We ran HSE06 on r2SCAN+rVV10 geometries on HfS2 (P-3m1) with 11.1% of the Hf sites occupied by Nb (1.7×10²¹ cm⁻³) (neutral dopants periodically arranged in the layered bulk, cell fixed to the undoped r2SCAN+rVV10 one, spin-orbit interaction omitted) (remark: not checked against measurements; its carriers are neither clearly free nor bound) and found that its computed center energy of the second-lowest majority-spin in-gap band relative to E_v is 1.36 eV, its computed bottom of the second-lowest in-gap impurity band in the majority-spin channel, referenced to the valence band maximum is 1.00 eV, its computed top of the second-lowest in-gap impurity band (majority spin) vs. VBM is 1.51 eV, its occupancy of the second-lowest majority-spin band of impurity states in the forbidden gap is 25 %, its share on Nb of the second-lowest majority-spin impurity band in the gap is 63 % and its projection of the second-lowest majority-spin in-gap impurity band onto the atoms adjacent to Nb is 19 %.
We ran DFT (r2SCAN) on Al-site-doped AlN (P63mc, [C]/([C]+[Al]) = 6.25%, N_C = 3.0×10²¹ cm⁻³) (neutral dopants repeated periodically, r2SCAN lattice constants of the undoped host, site symmetry m (C_s), SOC neglected) (remark: not checked against measurements) and found that its computed center energy of the second-lowest majority-spin in-gap band relative to E_v is 2.87 eV, its computed bottom of the second-lowest in-gap impurity band in the majority-spin channel, referenced to the valence band maximum is 2.73 eV, its computed top of the second-lowest in-gap impurity band (majority spin) vs. VBM is 2.98 eV, its occupancy of the second-lowest majority-spin band of impurity states in the forbidden gap is 100 %, its share on C of the second-lowest majority-spin impurity band in the gap is 48 % and its projection of the second-lowest majority-spin in-gap impurity band onto the atoms adjacent to C is 32 %.